| crystal | case | method | remark | XPS chemical shift of Hf 4f7/2 from the substrate component [eV] | Hf 4f7/2 core-level shift excluding final-state screening, relative to the same line of the substrate [eV] | Hf 4f7/2 final-state shift vs. the substrate line [eV] |
|---|---|---|---|---|---|---|
| HfO2(-111) (monoclinic, hydroxylated, 2.3 terminal OH nm⁻² + 2.3 bridging OH nm⁻²) | surface Hf atom (bonded to 6 O, and to Cl of the adsorbate; 1.6 Å below the adsorbate-free surface's top heavy atom; one of 2 alike) beside intact adsorbed AlCl3, surface coverage 0.76 nm⁻² | r2SCAN ΔSCF on r2SCAN+rVV10 geometries | its lab check passed, but had no case like this; less sure for a transition metal in a compound | 0.22 | 0.14 | 0.08 |